DFT results

formula & symmetry & system & method & result \\
\hline
ZrTi2N & Cmmm & - & GGA-PBEsol & shear sound speed (polycrystalline) 4.014 km/s; elastic Debye temperature θ$_D$ 541.1 K \\
C$_7$H$_5$Br$_2$NO$_2$ & P-1, no. 2 & - & LDA & computed minimum direct band gap 2.757 eV \\
cesium cadmium fluoride (Cs$_2$CdF$_4$) & I4/mmm, no. 139 & - & r²SCAN & atomic volume 21 Å3/atom \\
TiNb$_{15}$ intermetallic & Pm-3m, no. 221 & +2.4% (110) biaxial strain, out-of-plane dimension fixed & HISS & computed VBM–CBM gap 0.0 eV \\